First-principles data

ordered Cs1.25K0.75S0.5Se0.5 (Cm), +2.4% uniaxial deformation along [100]; PBEsol; static ε_r: 7.2